DFT results

formula & system & method & remark & ΔE$_{mix}$ vs. isostructural 2D WZrS$_3$Se and 2D WZrS$_3$Te [meV per atom] \\
\hline
W$_2$Zr$_2$S$_6$TeSe & freestanding sheet & PBE & doubtful: it includes the strain energy of another functional's geometry & -1.466 \\